DFT results

Formula	Space group	System	expt.	Functional	Remark	Result
(11-20)-oriented rhombohedral ordered Sr0.375Ca0.625 surface	R-3m	4.0 Å film	-	r2SCAN	-	E_vac − E_F 2.69 eV
trigonal TaSn2S2Se4	P3m1	neutral selenium vacancy (site 3 of 4), 36-atom cell, from the pure elements	-	SevenNet-l3i5 (machine-learned potential)	doubtful: it includes the strain energy of another functional's geometry	formation energy E_f 0.78 eV
triclinic LiMoS2	P-1	nitrogen atom occupying a sulfur lattice site (site 3 of 4), 1 in 24	-	r²SCAN+rVV10	-	substitutional energy 2.12 eV
(110)-oriented tetragonal Ba3MgAg2 surface	P4/mmm	8.6 Å film	-	HISS	-	E_vac − E_F 2.44 eV
hexagonal Ti2IrAl3	P63/mmc	cobalt atom occupying an iridium lattice site, 1 in 6	-	HSE06	-	density of electronic states g(E) within roughly 0.4 eV on either side of the Fermi level 0.381 states/eV per atom; spin polarization P close to the Fermi level 18.65 %; total spin magnetic moment of the cell 15.79 Bohr magnetons; largest single-site spin moment (m_max) 1.608 Bohr magnetons
trigonal CsRbHgF6	P3m1	neutral rubidium self-interstitial, 27-atom cell, from the pure elements	-	r²SCAN+SOC	-	formation energy E_f -3.45 eV
hexagonal CrSnO2	P63/mmc	copper atom occupying a chromium lattice site, 1 in 8	-	r2SCAN	-	lattice parameter along the a axis 3.060 Å; lattice parameter c 12.96 Å; average bond length at the dopant site (6 nearest neighbors) 2.105 Å; relative change in volume per atom -0.899 %
hexagonal UHg2	P6/mmm	-	-	HSEsol	-	calculated bandgap 0.00 eV
Ca2ScRh7P3	I-4m2	-	-	HSE12s	-	density of electronic states g(E) within roughly 0.4 eV on either side of the Fermi level 0.457 states/eV per atom
(110)-oriented TiO2-II surface	-	10.5 Å film	TiO2 (phase not stated): electron affinity = 4.8 eV (single crystal, (110) face, derived from measured work function minus bulk Fermi level depth, UPS and conductivity)	OFR2	-	conduction band minimum below the vacuum level 4.31 eV
monoclinic ordered In0.2Ga0.2Al0.6P	Cm	neutral phosphorus vacancy (site 4 of 5), 30-atom cell	-	mBEEF	-	total spin magnetic moment of the cell 1 Bohr magnetons; largest single-site spin moment (m_max) 0.092 Bohr magnetons
hexagonal Sc2N	P63mc	-	-	PET-OMAD-S (machine-learned potential)	without LO-TO splitting	ω_max(Γ) 499 cm-1
monoclinic ordered Ba2CaSn0.5Ge0.5Te4	C2/m	-	-	PBE0-1/3	doubtful: it includes the strain energy of another functional's geometry	formation energy referenced to the P2/m phases of Ba2CaSnTe4 and Ba2CaGeTe4 1.952 meV atom⁻¹
(100)-oriented tetragonal Pt3Ni surface	I4/mmm	3.8 Å film	-	r2SCAN	-	spin polarization P close to the Fermi level -31.15 %; largest single-site spin moment (m_max) 1.054 Bohr magnetons
monoclinic Ta2NiSi2	C2/m	-	-	BEEF-vdW	-	density of electronic states g(E) within roughly 0.4 eV on either side of the Fermi level 0.300 states/eV per atom
tetragonal CaTaNbRu3	I4/mmm	-	-	LDA	-	calculated bandgap 0.00 eV
YbPd2Si	Pnma	(010) surface, 10.3 Å film	-	r2SCAN	-	surface energy per unit area 1.49 J m⁻²
(100)-oriented monoclinic BaSrRhO3 surface	C2/m	6.5 Å film	-	HSE06	doubtful: it includes the strain energy of another functional's geometry	surface energy per unit area 0.55 J m⁻²
monoclinic Ru2O5	C2/c	nitrogen atom occupying an oxygen lattice site (site 3 of 3), 1 in 20	-	LDA	-	density of electronic states g(E) within roughly 0.4 eV on either side of the Fermi level 0.609 states/eV per atom
(11-20)-oriented rhombohedral Zr2Ti2CN3 surface	R3m	7.8 Å film	-	MGGAC	-	E_vac − E_F 2.83 eV
monoclinic PtPdNi2	Cm	neutral platinum vacancy, 36-atom cell, from the pure elements	-	r2SCAN	-	formation energy E_f 1.61 eV
Fe2Co	P-3m1	(11-20) surface, 7.9 Å film	-	HSE06	-	E_vac − E_F 4.80 eV
rhombohedral ordered In0.4Al0.6P0.8Sb0.2	R3m	-	-	r2SCAN	-	hole effective mass (harmonic mean over directions) 0.286 m_0
rhombohedral Zn7S2Te5	R3m	neutral sulfur vacancy (site 2 of 2), 42-atom cell, from the pure elements	-	HSE06	-	formation energy E_f 3.62 eV
orthorhombic RuNiGaAl	Pmmm	tin atom occupying an aluminum lattice site, 25% Sn	-	N12	-	density of electronic states g(E) within roughly 0.4 eV on either side of the Fermi level 0.398 states/eV per atom
rhombohedral RuCo2PtAl4	R-3m	-	-	r2SCAN	-	mean atomic volume 12.5 Å^3/atom
(100)-oriented monoclinic LaHS2 surface	P21/m	15.6 Å film	-	PBEsol	-	surface energy per unit area 0.57 J m⁻²
YB6	Pm-3m	Pt substituting for Y, 1 in 4	-	mBEEF	-	density of electronic states g(E) within roughly 0.4 eV on either side of the Fermi level 0.093 states/eV per atom
tetragonal Ca2AsH	P4/nmm	-	-	r2SCAN	-	E_form -1.12 eV atom⁻¹
SrScP	-	(100) surface slab, about 10 Å thick (on the ordered crystal's own axes)	-	PBEsol	-	E_vac − E_F 3.16 eV
monoclinic Sc2Ni6Ge	C2/m	-	-	LDA	-	density of electronic states g(E) within roughly 0.4 eV on either side of the Fermi level 0.716 states/eV per atom
trigonal CsLaSnF6	P321	-	-	PET-MAD-S 1.6 (machine-learned potential)	-	single-crystal elastic constant C44 16.36 GPa; highest Γ-point phonon frequency of the simulation cell 407.1 cm-1; Voigt-Reuss-Hill Poisson ratio ν_VRH 0.334; polycrystalline longitudinal sound velocity 3.665 km s⁻¹; aggregate shear-wave velocity V_S 1.831 km s⁻¹; θ_D from elastic constants 235.4 K